With LAK on r2SCAN geometries, we obtain for an O atom (bonded to 2 In and 1 Ga; 3.47 Å from the defect) at an O vacancy (charge 0; the missing O was bonded to 1 In, 1 Ga and 2 Zn; nearest metals Ga at 1.7 Å, Zn at 2.0 Å, In at 2.4 Å, Zn at 2.5 Å and Ga at 3.2 Å) in a-InGaZnO (In:Ga:Zn = 3:2:1) (remark: such values missed their lab check; a learned potential made the glass) an electric quadrupole coupling constant C_Q of the O-17 nucleus of 3.28 MHz.
Calculations on the reaction Al(N(CH3)2)3* → Al(N(CH3)2)2* + N(CH3)2* on Al/Ni-terminated NiAl(110) precovered with 2.4 dmap per nm² (1.64 nm² cell, dmap: 1-dimethylamino-2-propoxide) with RPBE//rev-vdW-DF2 (remark: the layer has a lower arrangement that the search missed; the surface itself rearranges; the layer rearranges into a higher form than its reference, and a lower one may exist) yield an ETS(covered) − ETS(clean), both relative to the gas phase of 2.30 eV.
With r2SCAN+rVV10, we obtain for the band of the umbrella of CH3 bonded to Si (3 modes per cell) at the reacting site after the step SiMe3(NMe2) → SiMe3* + NMe2* on clean InAs(110) (1.6 nm² cell) (remark: not checked against measurements; the product may have lower forms) an integrated IR absorption intensity per cell, polarised along the surface normal of 11 km/mol.
Calculations on an O atom (of a hydroxyl; neighbours Zn at 2.04 Å (which has 4 O), Zn at 2.12 Å (4 O), In at 2.36 Å (5 O); H at 0.974 Å; 0.97 Å from the defect) at interstitial H (charge -1; as a hydroxyl; nearest metals Zn at 2.3 Å, Zn at 2.5 Å, In at 2.8 Å, Zn at 3.3 Å and In at 3.3 Å) in amorphous In-Zn oxide (In:Zn = 1:1) with r2SCAN ΔSCF (remark: a learned potential made the glass; it may ionize in a larger cell; metals trap two of the electrons, and in HSE06 such forms are almost never as stable as charge +1; without the cell's charged background, about 0.2 eV higher per unit of positive charge) yield an O 1s chemical shift in binding energy, referenced to the average of all O sites in the defect-free film of 1.50 eV.
Calculations on a near-interface Si dangling bond (two C and one O back-bonds) at SiO2/3C-SiC(001) (0.8 Å into the 3C-SiC from interface 1, total charge 0, reaction: Si• + H2O → Si-OH + H) with HSE06 (remark: one path at one site in one model; the bonds that change differ from those named; the products have a lower arrangement; not checked against measurements) yield an energy of the final state relative to the initial state of 1.74 eV.
With HSE06, we obtain for an As vacancy near the interface of Al2O3 on As-terminated GaAs(001) (6.5 Å into the GaAs from interface 1, the upper As-terminated (001) face of GaAs against Al2O3, at a site bonded to 4 Ga) (remark: one site in one model; this method missed its lab check) an isotropic Ga-69 hyperfine coupling constant of the atom with the largest spin density, charge state +2 of 725.7 MHz.
With r2SCAN-D4/SMD//B3LYP-D4, we obtain for the cleavage of the Zn–S bond by HCl in water for the Zn(OH)(H2O)2-SH cluster model of ZnS (3 further explicit waters, etchant at 1 mol/L, its parts already together, an alternative to the lowest path found, a path on which the metal first binds the new group) (remark: this method missed its lab check; the metal has fewer neighbors than in many solids, so may react far more easily than its film; the metal may hold too few waters; ωB97M-V's barriers on metals are below measured ones) a Gibbs free energy barrier at 25 °C (largest rise from the reactants or any preceding minimum) of 67.0 kJ/mol.
With harmonic transition-state theory on rev-vdW-DF2, we obtain for the reaction Ir(MeCp)(chd)* → Ir(MeCp)* + chd* on Ir(211) precovered with 5.5 H per nm² (1.82 nm² cell, chd: 1,3-cyclohexadiene) (remark: this method missed its lab check on clean surfaces' barriers; an adsorbate's ring lies on the surface, and has nearly left its metal; may be too fast, as any rise to the separated fragments isn't counted) a log10(k1/s⁻¹), forward step, T = 200 °C of 9.3, a log10(k1/s⁻¹), forward step, T = 300 °C of 10.0 and a log10(k1/s⁻¹), forward step, T = 400 °C of 10.4.
Calculations on cobalt at the coincidence-lattice interface between Mo(110) and the Si-terminated (111) face of cubic 3C-SiC (one solute atom per 0.84 nm², matched at 6:5 surface cells, rotated by 19.5°, SiC strained by 2.3% and 0.2%) with r2SCAN (remark: not checked against measurements; an idealized interface, with no sites tried inside the SiC) yield a free-surface segregation energy of a substitutional solute in molybdenum, segregated to the Mo fracture surface (negative if bound) of -0.76 eV.
Calculations on the etch step (*Ge)GeF3 → *GeF + GeF2(g) (GeF2 leaving; once the site has reacted with 2 F2) on Si0.5Ge0.5(100)-(2×1), with one F on each dimer atom (1.22 nm² cell) with r2SCAN+rVV10 (remark: this method missed its lab check on desorption; one random arrangement of the alloy; other bonds change too) yield an energy of reaction with the products at infinite separation of 1.56 eV and a desorption energy of the volatile product of 0.73 eV.
With rev-vdW-DF2, we obtain for the reaction Ru(PhEt)(chd)* + O* → Ru(chd)* + cyclo[C(CH2CH3)CH(O)CHCHCHCH]* on Ru(10-15) precovered with 5.9 O per nm² (1.69 nm² cell, PhEt: ethylbenzene, chd: 1,3-cyclohexadiene) (remark: this method missed its lab check on clean surfaces' barriers; a bond is so stretched that an adsorbate may be little more than its pieces; the layer rearranges into a higher form than its reference, and a lower one may exist; the search may have missed a lower arrangement of the layer; the barrier may be too low, as DFT didn't follow the whole path; only an estimate, as no saddle converged) an energy barrier measured from the isolated adsorbed reactants of 1.46 eV.
Calculations on the F_O-Ti_Mg complex in periclase (MgO) (in its lowest form at each charge) with HSE06 (remark: the supercell may bias an open shell's anisotropy; not checked against measurements) yield an isotropic elastic dipole in charge state +1 with the Fermi level at the VBM (positive for lattice expansion) of 5.7 eV.
Calculations on Ca dopant on the Zn sublattice at the (21-30)-plane 180° domain wall in wurtzite ZnO (an IDB* with a kink every 2½ cells, whose step moves those kinks, charge 0, one defect per 89 Å² of wall) with HSE06 on r2SCAN+rVV10 geometries (remark: not checked against measurements) yield a defect–domain-wall binding energy (positive = attractive) of 0.062 eV and an absolute domain-to-domain energy difference of the defect of 0.000 eV.
Calculations on the reaction MoF5* + SiCl3* → MoF4* + SiCl3F* on Mo/Si-terminated tetragonal MoSi2(110) with rev-vdW-DF2 (remark: this method missed its lab check) yield an energy barrier measured from the isolated adsorbed reactants of 0.83 eV.
With vdW-DF2, we obtain for Ta(110) with adsorbed CO2 and no other surface species or termination layer (coverage 0.81 per nm², intact) (remark: the same calculation in r2SCAN+rVV10 missed its lab check; at best metastable, as a reacted form is lower in r2SCAN+rVV10) an adsorbate binding energy Eb (more negative = stronger binding) of -1.73 eV.
Calculations on MoO2Cl2* + B* → MoO2Cl* + BCl* on Mo(321) predosed to 16.2 B per nm² (1.11 nm² cell) with harmonic transition-state theory on rev-vdW-DF2 (remark: this method missed its lab check on clean surfaces' barriers; it may split as it lands; the barrier may be far too high, as the path may not begin at the reactant's lowest pose; the surface itself rearranges; the layer rearranges into a higher form than its reference, and a lower one may exist; the search may have missed a lower arrangement of the layer; may be too fast, as any rise to the separated fragments isn't counted) yield a log10 of the forward reaction rate per site in s⁻¹ at unit coverages and 200 °C of -2.0, a log10 of the forward reaction rate per site in s⁻¹ at unit coverages and 300 °C of 0.6 and a log10 of the forward reaction rate per site in s⁻¹ at unit coverages and 400 °C of 2.5.